Computed values

## a free-standing (-111) film of 10 cation layers cut from monoclinic (P21/c) ZrO2, bare
r2SCAN+rVV10 results
remark: this method missed its lab check
(d_1,2 − d$_{bulk}$)/d$_{bulk}$ for cation planes numbered from the surface (mean over both sides of the slab): 0.5 %
(d_2,3 − d$_{bulk}$)/d$_{bulk}$ for cation planes numbered from the surface (mean over both sides of the slab): 0.1 %
(d_3,4 − d$_{bulk}$)/d$_{bulk}$ for cation planes numbered from the surface (mean over both sides of the slab): 0.2 %
(d_4,5 − d$_{bulk}$)/d$_{bulk}$ for cation planes numbered from the surface (mean over both sides of the slab): 0.1 %
(d_5,6 − d$_{bulk}$)/d$_{bulk}$ for cation planes numbered from the surface (mean over both sides of the slab): 0.1 %

## t-HfO$_2$ (101) slab in vacuum (P42/nmc, 5 cation layers), Miller indices refer to a 3.6 × 3.6 × 5.2 Å cell, 2 O per 45 Å² cell on each surface replaced by 2 F each
r2SCAN+rVV10 results
remark: not checked against measurements; it may have no barrier to the lower form; only metastable
(d_1,2 − d$_{bulk}$)/d$_{bulk}$ for cation planes numbered from the surface (mean over both sides of the slab): 3.1 %
(d_2,3 − d$_{bulk}$)/d$_{bulk}$ for cation planes numbered from the surface (mean over both sides of the slab): 1.6 %